We ran PBEsol on a (11-21)-oriented surface of CdAgY (space group P-62m) (another cut) and found that its E_surf is 1.13 J m⁻².
When Rh6ZrSi4 (space group P-6m2) is calculated with PBEsol with the coupling to phonons, the electronic heat capacity coefficient γel is 11.23 mJ/(mol K²).
We ran r²SCAN on ZnYbGe (space group P6_3mc) and found that its phonon-limited resistivity at 300 K along the most conductive direction (r2SCAN) is 18.24 μΩ-cm, its resistivity ratio of the least conductive to the most conductive direction at the r2SCAN level is 2.32, its phonon contribution to the resistivity at 77 K (Ziman formula, r2SCAN meta-GGA) is 4.32 μΩ-cm, its temperature coefficient of the phonon-limited resistivity at 300 K in r2SCAN is 0.35 % per K, its r2SCAN Drude scattering time τ at 300 K is 34.2 fs and its r2SCAN plasma frequency is 2.52 eV.
We ran r²SCAN on AgTaO3 (space group R-3c) and found that its volumetric mass density is 9.23 g/cc, its E_compound − E_competing phases is -1 meV/atom and its energy of cohesion is 6.10 eV/atom. When AgTaO3 (perovskite type) is measured, the density is 9.244 g/cm³ (X-ray cell volume).